{"compound": "MnCoB2", "space_group": "Pmc21", "method": "r²SCAN", "energy of formation [eV/atom]": -0.31}
{"compound": "FePdAs", "space_group": "P21/m", "method": "r²SCAN", "energy of formation [eV/atom]": -0.19}
{"compound": "orthorhombic TaF3", "space_group": "Immm, no. 71", "method": "r2SCAN+rVV10", "energy of formation [eV/atom]": -2.85}
{"compound": "CsGaSb4", "space_group": "Pnma", "method": "r²SCAN", "energy of formation [eV/atom]": -0.35}
{"compound": "half-Heusler BiNiY", "space_group": "F-43m, no. 216", "method": "r²SCAN", "energy of formation [eV/atom]": -0.76}
{"compound": "orthorhombic Pb3Lu5Ge", "space_group": "Cmc21, no. 36", "method": "r²SCAN", "energy of formation [eV/atom]": -0.66}
{"compound": "TlZn3O4", "space_group": "I-42m", "method": "r²SCAN", "energy of formation [eV/atom]": -1.29}
{"compound": "rhombohedral SiO2", "space_group": "R-3c, no. 167", "method": "r²SCAN", "energy of formation [eV/atom]": -2.98, "experimental value": "SiO2 (alpha quartz, P3121): formation enthalpy = -910.7 kJ/mol (single crystal, 298.15 K)"}